When the step in which adsorbed (CH3)3CNH and adsorbed O react to give adsorbed (CH3)3CN and adsorbed OH on Mo(110) is calculated with r2SCAN+rVV10//rev-vdW-DF2 (remark: not checked against measurements), the energy change of the surface reaction, each species adsorbed on its own is -0.05 eV. We ran RPBE//rev-vdW-DF2 on the reaction CH3CH2C(O)CHCCHCHCH* → CH3CHC(O)CHCCHCHCH* + H* on Ru(0001) (remark: not checked against measurements) and found that its energy change of the surface reaction, each species adsorbed on its own is -0.31 eV. We ran r2SCAN+rVV10 on the etch step *IrBr2 + *Br → IrBr3(g) (the Ir is an adatom, and takes Br from the terrace) on Ir(111) with 3.9 Br/nm² on the terrace (surface unit cell of 1.02 nm²) (remark: not checked against measurements) and found that its ΔEr for forming the adsorbed products, before they desorb is 0.06 eV. We ran r2SCAN+rVV10//rev-vdW-DF2 on the reaction Ti(N(CH3)2)* → Ti(CH3NCH2)* + H* on N/Ti-terminated TiN(100) (remark: this method puts whole depositions too far uphill) and found that its energy change of the surface reaction, each species adsorbed on its own is 0.65 eV. When the reaction O-H* + HfCl4 → O-HfCl3* + HCl at a full inhibitor layer of butylphosphonic acid (bound by BuPO3H2 + OH* → PC4H10O3* + H2O; 3.4 per nm²) on a-SiO2 (4.1 OH/nm²) (1.45 nm² surface unit cell) is calculated with rev-vdW-DF2//r2SCAN+rVV10 (remark: not checked against measurements; one patch of a glass that a learned potential made; the separated products may be too high; the slab has a lower form), the reaction energy to the fully separated products, referenced to the separated reactants is 0.14 eV. We ran RPBE//r2SCAN+rVV10 on the etch step F2(g) → F (on a further Si) + F (on the site's neighbour Si), with the surface's As-Si and Si-Si parted (the first reaction of F2 near the Si-Si back bond of (*Si)2(*SiF)SiF; doped with As; As in place of a subsurface Si, two bonds from the site) on F/Si(100)-(2×1) with F-Si-Si-F dimers (1.18 nm² supercell) (remark: not checked against measurements; a state is metallic, and so sensitive to the k-mesh; for very heavy doping, and the dopant's effect is uncertain by about 0.1 eV) and found that its product energy relative to the separated reactants is -6.39 eV. We ran optB88-vdW//r2SCAN+rVV10 on the reaction aniline → NHPh* + H* (by N-H scission, opening one of the surface's Si-N bonds) on (0001) surface of β-Si3N4 bearing 6.0 Si-H bonds and 6.0 NH groups per square nanometer (1.50 nm² surface unit cell) (remark: not checked against measurements) and found that its adsorbed-product state energy with respect to the isolated reactants is 1.02 eV. When the decomposition of surface-bound CHOH to surface-bound CH and OH on silicon-terminated tetragonal MoSi2(112) is calculated with rev-vdW-DF2 (remark: not checked against measurements; the surface itself rearranges), the energy change of the surface reaction, each species adsorbed on its own is -1.89 eV. When the reaction Hf(MeCp)2Me(OMe) → Hf(MeCp)2(OMe)* + Me* (Hf(MeCp)2Me(OMe) = methoxo(methyl)bis(methylcyclopentadienyl)hafnium) at a full inhibitor layer of acetylacetone (enol) (bound by Hacac → C5H7O2* + ½ H2; 2.7 per nm²), less one molecule per cell, on bare W(110) (1.48 nm² cell) is calculated with r2SCAN+rVV10 (remark: not checked against measurements), the adsorbed-product state energy with respect to the isolated reactants is -0.54 eV. When the dissociation of adsorbed CH2CHCO into adsorbed CHCHCO and H on Rh(111) is calculated with RPBE//rev-vdW-DF2 (remark: not checked against measurements), the energy change of the surface reaction, each species adsorbed on its own is 0.11 eV.